Calculated properties

We ran r²SCAN on FrLiMgI4 (space group Ama2) and found that its total magnetic moment per atom is 0.0 Bohr magnetons per atom.

We ran r²SCAN on cubic hafnium(IV) nitride (space group I-43d, No. 220) and found that its clamped-ion permittivity ε∞ computed with the r2SCAN functional is 10.09.